Q: What does rev-vdW-DF2 give for a bilayer of H-WSeTe (Se-W-Te from the bottom) in AbA CbC stacking (sites lettered from the bottom, anions in capitals) (remark: not checked against measurements; sensitive to the choice of valence shells)?
A: The energy relative to AbA BaB stacking is 35.77 meV per unit cell and the interlayer separation measured between the facing planes of atoms is 3.443 Å.